DFT results

the reaction Ta(CH3NCH2)(N(CH3)2)4* → Ta(N(CH3)2)4* + CH3NCH2* on Al-terminated Al3Ta(110) | rev-vdW-DF2 | tantalum-carbon distance in the activated complex (bond being broken): 2.59 Å | imaginary frequency of the transition state (magnitude, rigid slab): 82 cm⁻¹ | Q_ads^TS (Bader, net): -0.86 e | zero-point vibrational energy correction to the forward reaction barrier: -0.05 eV